Simulation summary

1. Hf3ZrO8 (P-4m2), on the lattice of Hf3TiO8: revPBE computed VBM–CBM gap 4.37 eV
2. Ba2LaNbO6 (C2/m): AM05 formation energy -3.20 eV per atom
3. CrMn2 (Fmmm): GGA-PBEsol magnetization M 0.50 μB per atom
4. Hf3SnC2 (P-3m1): GGA-PBEsol formation energy 0.16 eV per atom